Calculated properties

GGA-PBEsol run on Hf4VC3S2 (No. 164) finished: modulus of rigidity = 147 GPa, Young's modulus = 350 GPa
r2SCAN+rVV10 run on CsPb2BSe4 (No. 146) finished: formation enthalpy = -0.61 eV atom⁻¹
r2SCAN+rVV10 run on HoOCl (holmium oxychloride) (No. 129) (remark: 4f moments left out) finished: magnetic moment = 0.00 μ_B/atom
r2SCAN+rVV10 run on Cu3SF (No. 198) finished: formation enthalpy = -0.60 eV atom⁻¹
r²SCAN run on InWN3 (No. 166) finished: modulus of rigidity = 30 GPa, Young's modulus = 82 GPa
r2SCAN+rVV10 run on CdZn2TeSe2 (No. 9) finished: Young's modulus = 59 GPa
r²SCAN run on W3C2 (Pnma) finished: V/N = 11.3 A^3/atom
r2SCAN+U run on Y2Cu2O5 (No. 59) finished: bulk modulus B = 119 GPa
r2SCAN+rVV10 run on Ag5PO4 (No. 31) finished: magnetic moment = 0.00 μ_B/atom
r²SCAN run on Hf3TaFe8(01-12) surface (No. 156) finished: γ_surf = 2.80 J/m²
r2SCAN+rVV10 run on ZnTeO3 (zinc tellurite) (No. 148) finished: magnetic moment = 0.00 μ_B/atom
r²SCAN run on ZrTiCr2SnGe(010) surface (No. 26) finished: work function φ = 3.99 eV
r2SCAN+U+rVV10 run on FeBrCl2 (No. 15) finished: density = 3.23 g/cm^3, energy relative to competing phases = 69 meV/atom
r²SCAN run on Mn3Ir4Ga (No. 187) finished: modulus of rigidity = 110 GPa, Young's modulus = 281 GPa
r2SCAN+rVV10 run on ZnGa2As2 (No. 156) finished: density = 5.37 g/cm^3, energy relative to competing phases = 155 meV/atom, cohesive energy = 2.97 eV atom⁻¹, electronic density of states at the Fermi level N(EF) = 0.11 per eV per atom
r²SCAN run on Mn3FeSi6 (No. 27) finished: V/N = 12.4 A^3/atom